Simulation summary

1. W3PdB3 (tungsten palladium boride) [Cmcm, #63]: r2SCAN meta-GGA W 5d partial density of states at the Fermi level per eV per W atom 0.48, Pd 4d partial density of states at the Fermi level per eV per Pd atom 0.20, B 2p partial density of states at the Fermi level per eV per B atom 0.075